First-principles data

G0W0 from r2SCAN (with r2SCAN's spin-orbit coupling added) run on Mg3CdSe4 (space group P-43m) finished: theoretical least direct gap by G0W0 with spin-orbit coupling = 3.67 eV, theoretical excess of the least direct gap over the band gap by G0W0 with spin-orbit coupling = 0.00 eV
G0W0 from r2SCAN (with r2SCAN's spin-orbit coupling added) run on Ba4P2O (space group Cmce) finished: theoretical least direct gap by G0W0 with spin-orbit coupling = 1.85 eV, theoretical excess of the least direct gap over the band gap by G0W0 with spin-orbit coupling = 0.00 eV
G0W0 from r2SCAN (with r2SCAN's spin-orbit coupling added) run on Cd3In2Se6 (space group R3, #146) finished: theoretical least direct gap by G0W0 with spin-orbit coupling = 1.84 eV, theoretical excess of the least direct gap over the band gap by G0W0 with spin-orbit coupling = 0.00 eV
G0W0 from r2SCAN (with r2SCAN's spin-orbit coupling added) run on eulytine (Bi4Si3O12) finished: theoretical least direct gap by G0W0 with spin-orbit coupling = 5.60 eV, theoretical excess of the least direct gap over the band gap by G0W0 with spin-orbit coupling = 0.07 eV
G0W0 from r2SCAN (with r2SCAN's spin-orbit coupling added) run on In6WO12 (space group R-3, #148) finished: theoretical least direct gap by G0W0 with spin-orbit coupling = 3.92 eV, theoretical excess of the least direct gap over the band gap by G0W0 with spin-orbit coupling = 0.16 eV
G0W0 from r2SCAN (with r2SCAN's spin-orbit coupling added) run on GaTiTaO6 (space group P4_2nm, #102) finished: theoretical least direct gap by G0W0 with spin-orbit coupling = 3.73 eV, theoretical excess of the least direct gap over the band gap by G0W0 with spin-orbit coupling = 0.00 eV
G0W0 from r2SCAN (with r2SCAN's spin-orbit coupling added) run on HgCd2Te3 (space group Cc, #9) finished: theoretical least direct gap by G0W0 with spin-orbit coupling = 0.79 eV, theoretical excess of the least direct gap over the band gap by G0W0 with spin-orbit coupling = 0.00 eV
G0W0 from r2SCAN (with r2SCAN's spin-orbit coupling added) run on CsSb2S4 (space group P-1, #2) finished: theoretical least direct gap by G0W0 with spin-orbit coupling = 2.52 eV, theoretical excess of the least direct gap over the band gap by G0W0 with spin-orbit coupling = 0.40 eV
G0W0 from r2SCAN (with r2SCAN's spin-orbit coupling added) run on AgMgGaTe3 (space group Cm, #8) finished: theoretical least direct gap by G0W0 with spin-orbit coupling = 1.19 eV, theoretical excess of the least direct gap over the band gap by G0W0 with spin-orbit coupling = 0.00 eV
G0W0 from r2SCAN (with r2SCAN's spin-orbit coupling added) run on Zn2TiO4 (space group Imma) finished: theoretical least direct gap by G0W0 with spin-orbit coupling = 3.76 eV, theoretical excess of the least direct gap over the band gap by G0W0 with spin-orbit coupling = 0.22 eV
G0W0 from r2SCAN run on beta-Al2TiO5 finished: theoretical least direct gap by G0W0 with spin-orbit coupling = 5.96 eV, theoretical excess of the least direct gap over the band gap by G0W0 with spin-orbit coupling = 0.23 eV
G0W0 from r2SCAN run on Mg2Al2S5 (space group P-3m1, #164) finished: theoretical least direct gap by G0W0 with spin-orbit coupling = 3.98 eV, theoretical excess of the least direct gap over the band gap by G0W0 with spin-orbit coupling = 0.14 eV
G0W0 from r2SCAN (with r2SCAN's spin-orbit coupling added) run on Ga2SiTe (space group I-42d) finished: theoretical least direct gap by G0W0 with spin-orbit coupling = 1.57 eV, theoretical excess of the least direct gap over the band gap by G0W0 with spin-orbit coupling = 0.12 eV
G0W0 from r2SCAN (with r2SCAN's spin-orbit coupling added) run on Hg3BeSe4 (space group I-42m, #121) finished: theoretical least direct gap by G0W0 with spin-orbit coupling = 0.65 eV, theoretical excess of the least direct gap over the band gap by G0W0 with spin-orbit coupling = 0.00 eV
G0W0 from r2SCAN (with r2SCAN's spin-orbit coupling added) run on Cd2ZnSe2S (space group Cmc2_1, #36) finished: theoretical least direct gap by G0W0 with spin-orbit coupling = 2.19 eV, theoretical excess of the least direct gap over the band gap by G0W0 with spin-orbit coupling = 0.00 eV
G0W0 from r2SCAN (with r2SCAN's spin-orbit coupling added) run on Cs3CdTe3 (space group P-1, #2) finished: theoretical least direct gap by G0W0 with spin-orbit coupling = 2.56 eV, theoretical excess of the least direct gap over the band gap by G0W0 with spin-orbit coupling = 0.05 eV
G0W0 from r2SCAN (with r2SCAN's spin-orbit coupling added) run on HgZn2Te3 (space group Imm2, #44) finished: theoretical least direct gap by G0W0 with spin-orbit coupling = 1.28 eV, theoretical excess of the least direct gap over the band gap by G0W0 with spin-orbit coupling = 0.00 eV
G0W0 from r2SCAN (with r2SCAN's spin-orbit coupling added) run on In3AlP4 (space group P-43m, #215) finished: theoretical least direct gap by G0W0 with spin-orbit coupling = 2.10 eV, theoretical excess of the least direct gap over the band gap by G0W0 with spin-orbit coupling = 0.00 eV
G0W0 from r2SCAN (with r2SCAN's spin-orbit coupling added) run on CdBeSe2 (space group Pna2_1, #33) finished: theoretical least direct gap by G0W0 with spin-orbit coupling = 3.19 eV, theoretical excess of the least direct gap over the band gap by G0W0 with spin-orbit coupling = 0.00 eV
G0W0 from r2SCAN (with r2SCAN's spin-orbit coupling added) run on PdSiSe3 (space group C2/m) finished: theoretical least direct gap by G0W0 with spin-orbit coupling = 2.24 eV, theoretical excess of the least direct gap over the band gap by G0W0 with spin-orbit coupling = 0.24 eV
G0W0 from r2SCAN (with r2SCAN's spin-orbit coupling added) run on NbS3-I (space group P-1) finished: theoretical least direct gap by G0W0 with spin-orbit coupling = 1.37 eV, theoretical excess of the least direct gap over the band gap by G0W0 with spin-orbit coupling = 0.26 eV
G0W0 from r2SCAN (with r2SCAN's spin-orbit coupling added) run on CsK2Sb (space group Fm-3m, #225) finished: theoretical least direct gap by G0W0 with spin-orbit coupling = 2.07 eV, theoretical excess of the least direct gap over the band gap by G0W0 with spin-orbit coupling = 0.00 eV
G0W0 from r2SCAN (with r2SCAN's spin-orbit coupling added) run on MgHgTe2 (space group I-42d) finished: theoretical least direct gap by G0W0 with spin-orbit coupling = 1.68 eV, theoretical excess of the least direct gap over the band gap by G0W0 with spin-orbit coupling = 0.00 eV
G0W0 from r2SCAN (with r2SCAN's spin-orbit coupling added) run on zinc-blende GaSb finished: theoretical least direct gap by G0W0 with spin-orbit coupling = 0.57 eV, theoretical excess of the least direct gap over the band gap by G0W0 with spin-orbit coupling = 0.00 eV